Calculated properties

Calculations on the reaction Si-O + HBr → Si-Br + H-O of one molecule with one Si-O bond in low-k organosilicate glass (SiCOH) with a 2:3 CH3:Si ratio (Si27C18O45H54 supercell) (for a single site chosen for its low-energy product, bond length 1.64 Å, the Si under attack bound to 3 O and 1 C and the departing O to 2 Si at 134° to that bond) with transition-state theory on r2SCAN+rVV10 (remark: not checked against measurements; the glass is a bond-switching model; may be several orders of magnitude too high; rough, as the saddle's unstable mode wasn't resolved; no tunnelling or back reaction) yield a decadic logarithm of the rate coefficient in s⁻¹ for a molecule in the site neighbouring the bond at 25 °C of -11.6 and a lg r at 25 °C (reaction frequency r per bond in s⁻¹, gas uptake equilibrated at 1 bar) of -16.5.